Calculated properties

Within r2SCAN+rVV10, a polar o-phase (Pca21) HfO2 (100) film with 6 layers of metal ions and vacuum on both sides (polar along c, bare 1×2 cell, Ce-doped (1 Ce for Hf per 51 Å² cell), dopants at the outermost cation layer) (remark: this method missed its lab check; includes a lasting rearrangement of the host) is found to have a segregation energy from the film's middle (negative if favorable) of -1.009 eV per Ce.